{"formula": "am-Al2O3 with a surface OH concentration of 7.2 per nm²", "case": "O atom (bonded to H and C; donating an H bond to O) of intact adsorbed HCOOH, adsorption density 0.90 nm⁻²", "xc": "HSE06 ΔSCF on r2SCAN+rVV10 geometries", "remark": "one small patch, and a learned potential made the glass; the surface is metastable, as it has a lower form; at best metastable, as a reacted form is lower; less sure, as electrons probably drifted into a level that the hole pulls down", "core-level O 1s binding energy (from the vacuum level of the adsorbate-free surface, calibrated to one measured line) [eV]": 539.67, "core-level O 1s binding-energy shift (relative to the substrate's own line) [eV]": 3.68}
{"formula": "SiO2(101) (α-cristobalite, single SiOH: 4.9 nm⁻²)", "case": "surface O atom (bonded to Si, and to Mo of the adsorbate; 0.4 Å below the adsorbate-free surface's top heavy atom) beside the adsorbed product of the step O-Mo(NtBu)2(NMe2)* → O-Mo(NtBu)(NMe2)(NH)* + Me2C=CH2 (earlier: Mo(NtBu)2(NMe2)2 binds at O-H and loses NMe2 as HNMe2), adsorption density 0.61 nm⁻²", "xc": "r2SCAN ΔSCF on r2SCAN+rVV10 geometries", "remark": "its lab check passed, but had no case like this; the product may have lower forms", "core-level O 1s binding energy (from the vacuum level of the adsorbate-free surface, calibrated to one measured line) [eV]": 536.77, "core-level O 1s binding-energy shift (relative to the substrate's own line) [eV]": -1.20, "initial-state part of the O 1s shift (relative to the substrate's own line) [eV]": -0.28, "final-state (screening) part of the O 1s shift (relative to the substrate's own line) [eV]": -0.92}